When CN2OS2 (P212121) is calculated with SOGGA (remark: doubtful: it includes the strain energy of another functional's geometry), the E_form is 0.16 eV per atom. When ordered Zr0.5Ti0.5Pt5 (C2/m) is calculated with SevenNet-l3i5 (machine-learned potential), the average volume per atom is 15.9 Å³ per atom. We ran GGA-PBEsol on BaCa5O6 (C2/m) (biaxially strained by -1.5% in the (001) plane) (remark: doubtful) and found that its hole eff. mass (directional harmonic avg.) is 1.186 m₀. When ordered CuGa0.5Al0.5Se2 (Aem2) (biaxially strained by +3.6% in the (001) plane) is calculated with SG4, the average volume per atom is 21.9 Å³ per atom. When BaNiS2O8 (R-3) (fixed BaNiSe2O8 cell) is calculated with MS0, the maximum local spin moment is 1.782 μ_B. When Na2LiCoH6 (Fm-3m) is calculated with r²SCAN+SOC, the electron effective mass m* is 0.93 m₀. We ran r²SCAN+SOC on Pt2Pb3 (P-3m1) and found that its average volume per atom is 24.3 Å³ per atom. We ran optB88-vdW on C5H4P2O3Se2 (P-1) and found that its hole eff. mass (directional harmonic avg.) is 2.466 m₀. We ran HISS on CaCo2Ge2 (I4/mmm) and found that its electronic density of states near the Fermi level (within about 0.2 eV) is 0.196 states/eV per atom. We ran GGA-PBEsol on Hg3SSe2 (P3m1) (+1% [0001] uniaxial strain) and found that its strain energy is 0.520 meV atom⁻¹ and its σ_uniaxial (tensile > 0) is 0.619 GPa. We ran LDA on Nb5Ir (Cmmm) (at p = 4 GPa) and found that its electronic density of states near the Fermi level (within about 0.2 eV) is 0.596 states/eV per atom. Experimentally, CuCr2Se4 (Fd-3m) has a saturation moment per atom of 0.706 μB (normal spinel). We ran LAK on spinel CuCr2Se4 and found that its magnetization M is 0.75 μB/atom. We ran SCAN+rVV10 on MoCd6 (Fm-3m) and found that its average volume per atom is 20.9 Å³ per atom. We ran LDA on ZrSnPt2Se8 (Pm) (remark: doubtful: it includes the strain energy of another functional's geometry) and found that its energy difference ΔE with respect to the P2/m ordered configuration is -25.48 meV atom⁻¹. We ran MACE-MPA-0 (machine-learned potential) on ScSnO (P4/nmm) and found that its E_form is -2.14 eV per atom. When PbOsF6 (R-3m) is calculated with LDA, the magnetization M is 0.25 μB/atom. We ran r²SCAN on SrYAuS3 (C2/m) and found that its E_form is -1.78 eV per atom. When Hf5C4P (Immm) is calculated with BLYP, the electronic density of states near the Fermi level (within about 0.2 eV) is 0.163 states/eV per atom. We ran PET-OMat-S (machine-learned potential) on ordered Hf0.5Ti0.5O2 (P-421m) ((001)-plane biaxial strain: +1%, cell clamped out of plane) and found that its strain energy is 2.948 meV atom⁻¹ and its direction-averaged in-plane stress σip (positive for tension) is 3.935 GPa. When a two-dimensional structure of Pt3S2Te2Se2 (strained +2% along both in-plane axes) is calculated with GGA-PBEsol, the IP is 5.36 eV. When Bi2WO6 (Aea2) ((100)-plane biaxial strain: +2%, cell clamped out of plane) is calculated with HSE, the theoretical E_gap is 3.79 eV. When Sc2TeN (P4/mmm) is calculated with PET-OMAD-S (machine-learned potential), the E_form is -0.72 eV per atom. We ran r²SCAN on In4PAsSb2 (Aem2) (at 1 GPa) and found that its maximum first-shell As–neighbour separation r_max is 2.649 Å and its (V − V0)/V0 is -1.835 %. We ran PBEsol+DMFT on MoVS4 (R3m) and found that its largest long-lived d-shell local moment in the paramagnetic state is 0.457 μ_B, its maximum instantaneous local moment of a d shell is 1.809 μ_B and its quasiparticle mass enhancement is 1.439.